Computed values

Q: What does rev-vdW-DF2 give for MoO(NH2) adsorbed on the Mo/N-terminated (001) surface of β-Mo2N (remark: this method missed its lab check)?
A: The formation energy referenced to solid Mo and gas-phase NH3, H2O and H2 is -1.88 eV.

Q: What does optB88-vdW//rev-vdW-DF2 give for SiFI adsorbed on Si-terminated CoSi2(111) (remark: the same calculation in rev-vdW-DF2 missed its lab check)?
A: The ΔE_form (ref. HF(g), SiH4(g), HI(g), H2(g)) is -2.77 eV.

Task: estimate the RPBE//rev-vdW-DF2 result for CH2C(O)CHC(O)O on Cu(111) (remark: the same calculation in rev-vdW-DF2 missed its lab check).
Answer: E_f [CH4(g)/H2O(g)/H2(g) reference] 8.41 eV

Q: What does rev-vdW-DF2 give for C2 on Rh(211) (remark: this method missed its lab check)?
A: The formation energy ΔEf with respect to gaseous CH4 and H2 is 2.44 eV.

Task: estimate the optB88-vdW//rev-vdW-DF2 result for CH2C on Ir(111) (remark: the same calculation in rev-vdW-DF2 missed its lab check).
Answer: formation energy ΔEf with respect to gaseous CH4 and H2 1.43 eV

Task: estimate the HSE06 result for one Cl atom replacing one O atom in amorphous In-Ga-Zn oxide (In:Ga:Zn atomic ratio 3:1:1) (mean over sites, Fermi level at the conduction band minimum, against ½Cl2 and ½O2) (remark: a learned potential made the glass; not checked against measurements; some sites trap no further electrons).
Answer: E^f (q = +1) 1.44 eV

Task: estimate the rev-vdW-DF2 result for cyclo[CH2CH2CH2CHCHCH] adsorbed on Si-terminated C49-TiSi2(021) (axes a < c < b) (remark: this method missed its lab check; the surface itself rearranges).
Answer: formation energy ΔEf with respect to gaseous CH4 and H2 4.59 eV

Q: What does r2SCAN give for N_O in low-density a-InGaZnO4 (5.53 g/cm³) (EF = E_CBM, chemical potentials from ½N2 and ½O2, O site with bonds of 1.82 Å to Zn, 1.90 Å to Ga, and 2.21 and 2.49 Å to In before substitution) (remark: a learned potential made the glass; not checked against measurements, and a related check on crystals missed; one site in one model)?
A: The E^f (q = -1) is 3.72 eV.

Q: What does RPBE//rev-vdW-DF2 give for W(CO)5(ads) on Si-terminated WSi2(112), tetragonal phase (remark: the same calculation in rev-vdW-DF2 missed its lab check)?
A: The formation energy referenced to solid W and gas-phase CH4, H2O and H2 is 10.34 eV.

Task: estimate the DD-PBE0 result for F_i in a-Ga-Zn-O (Ga:Zn = 2:1) (fluoride site at q = -1, bond lengths F–Ga 1.83 Å and F–Zn 2.28 Å, EF at the CBM, referenced to ½F2) (remark: a learned potential made the glass; not checked against measurements; one site in one model).
Answer: E^f (q = -1) -4.41 eV

Q: What does r2SCAN+rVV10//rev-vdW-DF2 give for SiFN(CH3)2(ads) on Si-terminated MoSi2(112), tetragonal phase (remark: the same calculation in rev-vdW-DF2 missed its lab check; the surface itself rearranges)?
A: The formation energy relative to CH4(g), NH3(g), SiH4(g), HF(g) and H2(g) is -0.74 eV.

Task: estimate the r2SCAN result for N on O's site in amorphous In-Ga-Zn oxide (In:Ga:Zn = 2:1:1) (at an O site originally bonded to Zn at 1.94 Å, In at 2.12 Å, In at 2.14 Å, In at 2.19 Å, Fermi level at the conduction band minimum, against ½N2 and ½O2) (remark: a learned potential made the glass; not checked against measurements, and a related check on crystals missed; one site in one model).
Answer: E^f (q = +1) 5.66 eV and E^f (q = -1) 4.22 eV

Task: estimate the r2SCAN+rVV10//rev-vdW-DF2 result for AlHF adsorbed at the Al-terminated γ-TiAl(110) surface (remark: the same calculation in rev-vdW-DF2 missed its lab check; the slab's lower magnetic state isn't used).
Answer: energy of formation from Al(s) and HF(g) -2.38 eV

Task: estimate the rev-vdW-DF2 result for atomic Si adsorbed on Ru(10-15) (remark: this method missed its lab check).
Answer: formation energy ΔEf with respect to gaseous SiH4 and H2 -2.31 eV

Q: What does r2SCAN+rVV10//rev-vdW-DF2 give for MoBr on Mo(110) (remark: the same calculation in rev-vdW-DF2 missed its lab check; some starts fell apart, so it may be short-lived)?
A: The formation energy E_f with respect to solid molybdenum and gaseous HBr and H2 is -1.05 eV.

Q: What does rev-vdW-DF2 give for AlH3I on the Al-terminated (001) surface of θ-phase CuAl2 (remark: this method missed its lab check)?
A: The formation energy E_f with respect to solid aluminum and gaseous HI and H2 is -2.39 eV.

Q: What does optB88-vdW//rev-vdW-DF2 give for Sc(cyclo[C(CH2)CHCHCHCH]) adsorbed on Sc/Si-terminated ScSi(010) (axes c < a < b) (remark: the same calculation in rev-vdW-DF2 missed its lab check; the program warned about an electronic state)?
A: The formation energy E_f with respect to solid scandium and gaseous CH4 and H2 is 4.91 eV.

Q: What does RPBE//rev-vdW-DF2 give for atomic Nb adsorbed on Si-terminated NbSi2(10-12) (remark: the same calculation in rev-vdW-DF2 missed its lab check; the surface itself rearranges)?
A: The formation energy relative to Nb(s) is 0.16 eV.

Q: What does optB88-vdW//rev-vdW-DF2 give for CH2CHCH2 adsorbed on RhSi(011) (MnP type, b < a < c setting) with Si termination (remark: the same calculation in rev-vdW-DF2 missed its lab check)?
A: The formation energy ΔEf with respect to gaseous CH4 and H2 is 2.11 eV.

Q: What does DD-PBE0 give for O_i in a-In-Ga-O (In:Ga = 3:1) (εF at the CBM, chemical potential from ½O2, site with a peroxo group for q = 0, binding Ga (1.95 Å) and In (2.22 Å) through one O, Ga (1.93 Å) and In (2.33 Å) through the other) (remark: a learned potential made the glass; not checked against measurements, and a related check on crystals missed; one site in one model)?
A: The E^f (q = 0) is 1.08 eV and the E^f (q = -2) is -0.50 eV.

Q: What does HSE06 (relaxed in HSE06) give for interstitial O2 in an amorphous In–Ga–Zn oxide with atomic ratio In:Ga:Zn = 3:2:1 (void-adjacent site, q = 0 geometry: triplet O2, no metal bond on one O, d(O–In) = 2.39 Å for the other, EF = E_CBM, referenced to gas-phase O2) (remark: a learned potential made the glass; not checked against measurements, and a related check on crystals missed; without dispersion; one site in one model)?
A: The E^f (q = 0) is 1.62 eV, the E^f (q = -1) is 0.67 eV and the E^f (q = -2) is -0.01 eV.

Task: estimate the rev-vdW-DF2 result for Ta(CH3)2NCl2* on the N-terminated ε-TaN(10-11) surface (remark: this method missed its lab check; some starts fell apart, so it may be short-lived).
Answer: formation energy E_f with respect to solid tantalum and gaseous CH4, HCl, NH3 and H2 -4.48 eV

Task: estimate the HISS result for one F atom replacing one O atom in amorphous In-Ga-Zn oxide (In:Ga:Zn atomic ratio 1:1:2) (O site originally coordinated by Ga (1.83 Å) and three Zn (1.95, 1.97, 2.05 Å), EF at the CBM, referenced to ½F2 and ½O2) (remark: a learned potential made the glass; not checked against measurements; one site in one model).
Answer: E^f (q = +1) 0.10 eV and E^f (q = -1) 1.00 eV

Q: What does optB88-vdW//rev-vdW-DF2 give for BBB adsorbed on Al-terminated RuAl(100) (remark: the same calculation in rev-vdW-DF2 missed its lab check)?
A: The formation energy ΔEf with respect to gaseous BH3 and H2 is -0.86 eV.

Task: estimate the r2SCAN result for interstitial hydrogen near the 4H-SiC(1-100)/SiO2 interface (2.9 Å into the 4H-SiC from interface 1, bonded to 1 C + 1 Si at charge +1, bonded to 3 Si at charge -1, Fermi level at the VBM of 4H-SiC, against H2 molecules) (remark: one site in one model; not checked against measurements).
Answer: defect formation energy E_f for q = +1 0.75 eV and defect formation energy E_f for q = 0 2.76 eV

Task: estimate the r2SCAN+rVV10//rev-vdW-DF2 result for atomic H adsorbed on Co/Si-terminated CoSi(100) precovered with 14.1 Si per nm² (1.56 nm² cell) (remark: the same calculation in rev-vdW-DF2 missed its lab check on clean surfaces; the slab's lower magnetic state isn't used).
Answer: formation energy w.r.t. H2 gas -0.48 eV

Task: estimate the optB88-vdW//rev-vdW-DF2 result for CH2NC adsorbed on Co(0001) (remark: the same calculation in rev-vdW-DF2 missed its lab check).
Answer: E_f [CH4(g)/NH3(g)/H2(g) reference] 3.21 eV

Task: estimate the HISS result for a substitutional fluorine impurity (F_O) in amorphous Ga2O3 (at an O site with original Ga–O bond lengths of 1.83, 1.91 and 1.92 Å, EF at the CBM, referenced to ½F2 and ½O2) (remark: a learned potential made the glass; not checked against measurements; one site in one model; the ion has left its site, so it's more like an interstitial near a neutral vacancy).
Answer: E^f (q = -1) 0.09 eV

Q: What does HISS give for self-trapped holes (a peroxide at charge +2) in amorphous In-Zn oxide (In:Zn = 1:2) (on atoms within a few Å of an O site at the top of the valence band, originally bonded to Zn at 1.91 Å, Zn at 2.00 Å, In at 2.11 Å, Zn at 2.40 Å, Fermi level at the conduction band minimum, against the perfect film) (remark: a learned potential made the glass; not checked against measurements, and a related check on crystals missed; a single hole may be bound too weakly; one site in one model)?
A: The E^f (q = +1) is 2.02 eV.

Task: estimate the r2SCAN result for interstitial O in amorphous In-Ga-Zn oxide (In:Ga:Zn = 1:2:1) (at a site where it rests at charge 0 as a peroxide ion, with O bonded to In at 2.11 Å, Zn at 2.11 Å, and O bonded to Ga at 1.85 Å, In at 2.32 Å, Fermi level at the conduction band minimum, against ½O2) (remark: a learned potential made the glass; not checked against measurements, and a related check on crystals missed; one site in one model).
Answer: E^f (q = 0) 1.04 eV and E^f (q = -2) -1.16 eV

Task: estimate the HSE06 result for O vacancy near the amorphous HfO2/amorphous SiO2 interface (interface 1, depth 3.1 Å into a-SiO2, first shell of 2 Si, Fermi energy at the a-HfO2 VBM, molecular O2 as reference) (remark: one site in one model; not checked against measurements).
Answer: defect formation energy E_f for q = +2 0.48 eV, defect formation energy E_f for q = +1 3.69 eV, defect formation energy E_f for q = 0 6.01 eV, defect formation energy E_f for q = -1 11.01 eV and defect formation energy E_f for q = -2 16.51 eV

Task: estimate the r2SCAN result for one F atom replacing one O atom in amorphous In-Ga-Zn oxide (In:Ga:Zn atomic ratio 1:1:4) (replacing O that was bonded to Zn at 1.94, 1.99, 2.01 and 2.02 Å, Fermi energy at the conduction band edge, with respect to ½F2 and ½O2) (remark: a learned potential made the glass; not checked against measurements; one site in one model; may include the glass's own relaxation; in a larger cell the conduction band may take its electrons).
Answer: E^f (q = -1) 0.78 eV